First-principles data

crystal & symmetry & system & functional & remark & result \\
\hline
the gas-phase dissociative electron attachment e⁻ + [CuF]2 → CuF⁻ + CuF & - & - & PBE0-D3(BJ)//ωB97X-D3(BJ) & not checked against measurements & thermochemical reaction threshold ΔE(0 K) 0.52 eV \\
monoclinic HfO$_{2}$ & P2$_{1}$/c & titanium-vacancy pair (Ti$_\text{Hf}$–V$_\text{O}$), charge 0, spin 1, on the O site with 3 Hf at a mean 2.08 Å, about C1 symmetry, nucleus: Ti with 6 O at 2.04 to 2.26 Å, part of the defect and with the most spin & r²SCAN on HSE06 geometries & transition-metal guests' couplings missed their lab check; much of the isotropic part may be the PAW potential's error; the orbital term is left out, and may be large; in a test radical the isotropic part was over 25% off the all-electron value & ⁴⁷Ti Fermi contact term a$_{iso}$ -4.81 MHz \\
OH-terminated amorphous SiO$_{2}$ (4.1 OH nm⁻²) & - & reaction O-H* + Ru(tmm)(CO)3 → O-Ru(CO)3(tmm·H)* (Ru(tmm)(CO)3 = tricarbonyl(trimethylenemethane)ruthenium) at a full inhibitor layer of trimethoxy(phenyl)silane (bound by SiPh(OMe)3 + H* → SiC8H11O2* + CH4O; 2.1 per nm²), 1.45 nm² periodic slab model & r²SCAN+rVV10 & one patch of a glass that a learned potential made; the slab has a lower form & TS bond length of the reacting H–C pair 1.16 Å; TS bond length of the reacting Ru–O pair 3.05 Å; TS bond length of the reacting O–H pair 1.82 Å; TS bond length of the reacting Ru–C pair 2.48 Å \\
amorphous SiO$_{2}$ on single-layer MoS$_{2}$ & - & O atom (bonded to 1 Si at 1.54 Å; 0.0 Å from the defect's centre; 0.7 Å into the amorphous SiO2 from the interface) at an O dangling bond (backed by one Si) (charge -1; 0.7 Å into the amorphous SiO2 from the interface) in a stack & HSE06 ΔSCF on HSE06+D3(BJ) geometries & atoms' shifts narrowly missed their lab check; one small model of the interface & change in the same atom's O 1s binding energy on introducing the defect -4.83 eV \\
amorphous InGaZnO4 of low density (5.53 g/cm³) & - & O atom (bonded to 1 In, 1 Ga and 2 Zn; 2.92 Å from the defect) at an O vacancy (charge 0; the missing O was bonded to 1 In and 2 Ga; nearest metals Ga at 1.6 Å, In at 1.7 Å, Ga at 2.5 Å, Zn at 3.0 Å and Ga at 3.5 Å) & LAK on r²SCAN geometries & such values missed their lab check; a learned potential made the glass & ¹⁷O QCC (C_Q) 2.43 MHz \\
polar orthorhombic (Pca21) ZrO$_{2}$ with Si on 6.25% of the cation sites & - & (001) film, -3% biaxial strain, Zr$_{30}$Si$_{2}$O$_{64}$ SQS cell, homogeneous polarization switching via Pbcm with O crossing the cation planes & HSE06 on r²SCAN+rVV10 geometries & not checked against measurements & switching barrier E$_{b}$ 150.7 meV per formula unit \\
Ir & Fm-3m & free-standing 1.33 nm thick (111) film, 6 atomic layers, 300 K, current along [1-21] & r²SCAN & not checked against measurements & G$_{ball}$/W (ΔE$_{F}$ = -0.2 eV) 31.2 G₀/nm; G$_{ball}$/W (ΔE$_{F}$ = -0.1 eV) 30.7 G₀/nm; G$_{ball}$/W (ΔE$_{F}$ = +0.1 eV) 30.0 G₀/nm; G$_{ball}$/W (ΔE$_{F}$ = +0.2 eV) 28.5 G₀/nm \\
hexagonal CdS & - & nickel interstitial & r²SCAN+rVV10 & - & Q$_{Bader}$(Ni), q = +2 0.75 e; Q$_{Bader}$(Ni), q = +1 0.45 e; Q$_{Bader}$(Ni), q = 0 0.12 e \\
amorphous Al$_{2}$O$_{3}$ on an amorphous InGa$_{3}$Zn$_{2}$O$_{8}$ substrate & - & Al atom (bonded to 5 O at 1.82 to 1.97 Å; 4.7 Å into the amorphous Al2O3 from the interface) in a stack & PBEsol ΔSCF on HSE06 geometries & atoms' shifts narrowly missed their lab check; one small model of the interface; the frozen core made Al's shifts 12% off in test molecules & Al 2p BE shift (reference: mean peak position inside the amorphous Al$_{2}$O$_{3}$ film) -0.21 eV; initial-state contribution to the Al 2p core-level shift relative to the mean line inside the amorphous Al$_{2}$O$_{3}$ -0.23 eV; final-state contribution to the Al 2p core-level shift relative to the mean line inside the amorphous Al$_{2}$O$_{3}$ 0.02 eV \\
C$_{6}$H$_{6}$-covered Si/Ti-terminated C54-TiSi$_{2}$(131) (a < b < c setting) & - & periodic surface cell of 1.11 square nanometres & optB88-vdW//rev-vdW-DF2 & not checked against measurements & average adsorption energy per adsorbate at a coverage of 0.9 nm⁻² (negative if bound) -1.42 eV; average adsorption energy per adsorbate at a coverage of 1.8 nm⁻² (negative if bound) -1.16 eV; average adsorption energy per adsorbate at a coverage of 2.7 nm⁻² (negative if bound) -1.04 eV \\
W(110) (clean surface) & - & reaction Hf(NMe2)4 → C8H23HfN4* + H* (by C-H scission; Hf(NMe2)4 = tetrakis(dimethylamido)hafnium) at a full inhibitor layer of trimethylamine (bound by NMe3 → C3H8N* + ½ H2; 3.4 per nm²), 1.48 nm² supercell, gas pressure 10 Pa & transition-state theory on r²SCAN+rVV10 & not checked against measurements; an unconfirmed saddle; assumes that the H is carried off; the inhibitors move aside, over an unknown barrier; with estimated vibrations & lg(r$_{net}$ / s⁻¹) per site, competing pathways excluded, T = 150 °C -8.2; lg(r$_{net}$ / s⁻¹) per site, competing pathways excluded, T = 250 °C -8.0; lg(r$_{net}$ / s⁻¹) per site, competing pathways excluded, T = 350 °C -7.8 \\
a-InGaZnO (In:Ga:Zn = 1:4:1) & - & O atom (bonded to 1 In, 1 Ga and 1 Zn; 3.76 Å from the defect) at interstitial H (charge -1; as a hydroxyl; nearest metals Ga at 2.4 Å, Zn at 2.5 Å, Zn at 2.5 Å, Ga at 2.8 Å and In at 3.0 Å) & HSE06 on r²SCAN geometries & such values missed their lab check; a learned potential made the glass; it may ionize in a larger cell; metals trap two of the electrons, and in HSE06 such forms are almost never as stable as charge +1 & ¹⁷O QCC (C_Q) 5.46 MHz \\
hexagonal CSi & P6$_{3}$mc & Na occupying an interstitial site at a (6,2) double Shockley fault lying in the (0001) plane, 4H, Zhdanov sequence towards the Si face, q = +1 & r²SCAN (VASP) & not checked against measurements; uncertain by about 0.01 eV from the potential step across the fault & ΔE$_{seg}$ (most stable site in or adjacent to the polar fault vs. the side where the guest is lower in energy, < 0 if bound) 1.413 eV \\
a-InGaZnO (In:Ga:Zn = 2:2:1) & - & Zn atom (bonded to 4 O; 3.14 Å from the defect) at interstitial H (charge -1; as a hydroxyl; nearest metals In at 2.6 Å, In at 2.6 Å, In at 2.8 Å, Zn at 3.1 Å and In at 3.2 Å) & LAK on r²SCAN geometries & such values missed their lab check; a learned potential made the glass; metals trap two of the electrons, and in HSE06 such forms are almost never as stable as charge +1; includes a lasting rearrangement of the glass & C_Q (e²qQ/h) of ⁶⁷Zn -29.8 MHz \\
monoclinic (P21/c) ZrO2 with Sr on 3.12% of the cation sites and compensating vacancies on 1.56% of the O sites & - & clamped to the polar phase's (001) plane at -3% biaxial strain, in its own lowest orientation, one quasi-random Zr31SrO63 cell & r²SCAN+rVV10 & not checked against measurements & mean static dielectric constant at fixed strain 18.8; ε$_{⊥}$ at constant strain (long axis ∥ film normal, twofold axis in the film plane) 16.5; mean optical dielectric constant 4.88; lowest principal static dielectric constant at constant strain 16.2; median principal value of the static relative permittivity tensor, constant strain 19.6; highest principal component of the static clamped-strain permittivity 20.6 \\
CH$_{2}$C(O)CHC(CH$_{2}$)O on Mo(111) & - & - & RPBE//rev-vdW-DF2 & the same calculation in rev-vdW-DF2 missed its lab check & formation energy taking CH$_{4}$(g), H$_{2}$O(g) and H$_{2}$(g) as reference states 5.08 eV \\